Simulation summary

[PW91] Fe₃Cu₅ in Pmm2, orthorhombic: magnetic moment = 0.99 μ_B/atom
[GGA-PBE] KAu₃S₂ in C2/m, monoclinic: computed minimum direct band gap = 1.355 eV
[PET-MAD-S 1.6 (machine-learned potential)] titanium nitride (remark: without LO-TO splitting): highest-frequency Γ mode without LO–TO splitting = 535 cm⁻¹
[GGA-PBE] aluminum antimonide, at 0.5 GPa: computed band gap = 1.26 eV; vs experiment: AlSb (F-43m) at ambient pressure: band gap 1.62 eV (300 K)